{"formula": "niobium oxydibromide", "case": "In(Nb) in a sheet, site fraction 1/8", "xc": "r2SCAN+SOC", "remark": "doubtful: it includes the strain energy of another functional's geometry", "substitution energy [eV]": 2.68}
{"formula": "Ca3Cu8Ga3 intermetallic", "sg": "#2", "case": "Y(Ca) (15-fold site), site fraction 1/6", "xc": "r2SCAN+SOC", "remark": "doubtful: it includes the strain energy of another functional's geometry", "substitution energy [eV]": -0.79}
{"formula": "ScAu5 intermetallic", "sg": "#189", "case": "Cd(Au) (next to 10 Au and 2 Sc), site fraction 1/30", "xc": "PBEsol", "substitution energy [eV]": -0.25}
{"formula": "LaPdP (lanthanum palladium phosphide)", "sg": "#194", "case": "Zn(Pd), site fraction 1/8", "xc": "r2SCAN-L", "remark": "doubtful: it includes the strain energy of another functional's geometry", "substitution energy [eV]": 1.49}
{"formula": "BaPt4In6", "sg": "P-6m2", "case": "Ga substituting for In (12-fold site), 1 in 18", "xc": "optB88-vdW", "remark": "doubtful: it includes the strain energy of another functional's geometry", "substitution energy [eV]": -0.04}
{"formula": "Y6FeIn2 intermetallic", "sg": "#189", "case": "Al(In), site fraction 1/6", "xc": "PBEsol", "remark": "doubtful: this method may have relaxed the cell to another structure than the given one", "substitution energy [eV]": 0.42}
{"formula": "MgZn7S7Te", "sg": "#1", "case": "Bi(Zn) (site 3 of 7), site fraction 1/14", "xc": "r2SCAN+SOC", "remark": "doubtful: it includes the strain energy of another functional's geometry", "substitution energy [eV]": 3.31}
{"formula": "MgHfPt2Bi2 intermetallic", "sg": "#43", "case": "Zr(Hf), site fraction 1/4", "xc": "LDA", "remark": "doubtful: it includes the strain energy of another functional's geometry", "substitution energy [eV]": -0.23}
{"formula": "CaTi2O4-type magnesium aluminium oxide", "case": "P(O) (next to 2 Al and 2 Mg), site fraction 1/40", "xc": "MACE-MPA-0 (machine-learned potential)", "substitution energy [eV]": 9.69}
{"formula": "Sc2InN3 (scandium indium nitride)", "sg": "#10", "case": "Ga(In), site fraction 1/4", "xc": "r2SCAN+D3(BJ)", "substitution energy [eV]": -0.30}
{"formula": "cuprous hexafluoroantimonate", "sg": "#225", "case": "Ge(Sb), site fraction 1/4", "xc": "PBEsol", "substitution energy [eV]": -0.36}
{"formula": "RhIrAl4", "sg": "P4/mmm", "case": "Mn substituting for Rh, 1 in 4", "xc": "r²SCAN", "substitution energy [eV]": 1.60}
{"formula": "NaCuCdS2 (sodium copper cadmium sulfide)", "sg": "#156", "case": "Ag(Cd), site fraction 1/9", "xc": "r²SCAN", "remark": "doubtful", "substitution energy [eV]": 0.79}
{"formula": "Ba3Rh4Sn4 intermetallic", "sg": "#121", "case": "Al(Sn), site fraction 1/12", "xc": "vdW-DF3-opt2", "remark": "doubtful: it includes the strain energy of another functional's geometry", "substitution energy [eV]": 0.27}
{"formula": "GST-124", "sg": "#160", "case": "Zn(Sb) (site 1 of 2), site fraction 1/8", "xc": "rVV10", "remark": "doubtful", "substitution energy [eV]": -0.01}
{"formula": "NiAs-type titanium monosulphide", "case": "Sn(Ti), site fraction 1/18", "xc": "PET-OMAD-S (machine-learned potential)", "substitution energy [eV]": 4.55}